Calculated properties

LiScHfCoCu2Al3 (Pm) was studied in GGA-PBEsol, where its atomic volume equals 14.9 Å³/atom.
Within r²SCAN, orthorhombic AlGa4P3Sb2 (Imm2) is found to have an atomic volume of 23.5 Å³/atom.